Q: What does LDA give for GaAl2 (P-3m1, No. 164) (+4.5% shear strain between [1-100] and [0001])?
A: The calculated band gap is 0.0 eV.

Q: What does LDA give for In5Ga3P3Sb5 (Pm, No. 6) (+2.4% biaxial strain in the (100) plane)?
A: The calculated band gap is 0.0 eV.

Q: What does PBE+SOC give for MgCdS2 (R-3m)?
A: The calculated band gap is 1.4 eV.

Task: estimate the GGA-PBEsol result for Pb6SeTe5 (P-3m1, No. 164) (-2% uniaxial strain along [11-20]).
Answer: calculated band gap 0.4 eV

Task: estimate the HSEsol result for ScGe2SbTe5 (P3m1, No. 156).
Answer: calculated band gap 0.6 eV

Q: What does GGA-PBEsol give for NaSb3O9 (P6/mmm, No. 191) (+2% biaxial strain in the (0001) plane)?
A: The calculated band gap is 0.0 eV.

Q: What does PBE0 give for aluminium chloride (AlCl3) (C2/m, No. 12)?
A: The calculated band gap is 7.3 eV.

Q: What does HSE give for WMo2Si6 (C222)?
A: The calculated band gap is 0.4 eV.

Task: estimate the optB88-vdW result for IrCoGe (P63/mmc, No. 194) (at 3 GPa).
Answer: calculated band gap 0.0 eV

Task: estimate the r²SCAN result for ZnB4Sn (Pmmm, No. 47) (at 8 GPa).
Answer: calculated band gap 0.0 eV

Q: What does r²SCAN give for TiVFe2 (P4/mmm, No. 123) (+2% biaxial strain in the (001) plane) (remark: doubtful)?
A: The calculated band gap is 0.0 eV.

Q: What does HSE06@PBE give for zinc-blende GaP (F-43m)?
A: The calculated band gap is 2.2 eV.
Experiment gives it a band gap of 2.26 eV (zinc blende, indirect).

Task: estimate the r²SCAN result for SnPbO2 (Cm, No. 8).
Answer: calculated band gap 1.6 eV

Q: What does r²SCAN give for CdZnO2 (P-4m2) (-0.5% biaxial strain in the (100) plane)?
A: The calculated band gap is 0.4 eV.

Q: What does PBE+D3(BJ) give for ZB indium phosphide (-3% biaxial strain in the (001) plane)?
A: The calculated band gap is 0.6 eV.
As measured, unstrained InP (sphalerite, F-43m) has a band gap of 1.3 eV.

Q: What does LDA give for ZnCdIn4Se8 (C2, No. 5) (+1% uniaxial strain along [001])?
A: The calculated band gap is 0.8 eV.

Q: What does GFN1-xTB (tight binding) give for CaTi2O4 (Cmcm, No. 63) (+0.8% uniaxial strain along [010])?
A: The calculated band gap is 0.0 eV.

Q: What does GW (G₀W₀@PBE) give for Na2H2OS (Pm)?
A: The calculated band gap is 5.3 eV.

Task: estimate the GGA-PBEsol result for Ir2GaSb (P-6m2) (+4.5% shear strain between [11-20] and [1-100]).
Answer: calculated band gap 0.0 eV

Task: estimate the PBEsol+U result for hafnium titanate (HfTiO4) (P4/mmm, No. 123).
Answer: calculated band gap 1.8 eV
When HfTiO4 (orthorhombic, Pbcn) is measured, the optical gap is 3.42 eV (film, annealed, indirect allowed transition, XPS Hf:Ti 0.38:0.62, optical absorption).

Q: What does HSE give for Ge2Si (Pmn21, No. 31)?
A: The calculated band gap is 1.1 eV.

Q: What does revPBE give for PtPb3Se2Te2 (Pm, No. 6) (remark: doubtful: the gap is so narrow that the bands may be crossed or inverted)?
A: The calculated band gap is 0.1 eV.

Task: estimate the HSEsol result for manganese selenide (MnSe) (P63/mmc, No. 194) (remark: not the ground state).
Answer: calculated band gap 0.0 eV
In the lab, MnSe (NaCl type, Fm-3m) shows a band gap of 2.5 eV.

Q: What does WC give for Zn4SeS3 (P-43m, No. 215)?
A: The calculated band gap is 1.8 eV.